r2SCAN predicts that Sr2GdRuO6 (I4/m) has a density ρ of 6.31 g/cc, an E_compound − E_competing phases of 12 meV/atom and a cohesive energy per atom of 5.77 eV atom⁻¹.
r2SCAN+rVV10 gives Sr5In3 (I4/mcm, no. 140) a density ρ of 4.16 g/cc, an E_compound − E_competing phases of 15 meV/atom, a cohesive energy per atom of 2.65 eV atom⁻¹ and a total DOS at the Fermi energy of 0.73 per eV per atom.
r2SCAN+U predicts that NaNi2O4 (R-3m, no. 166) has a density ρ of 4.43 g/cc.
r2SCAN+U predicts that SrMnTeO6 (P312, no. 149) has a density ρ of 5.01 g/cc and an E_compound − E_competing phases of -72 meV/atom.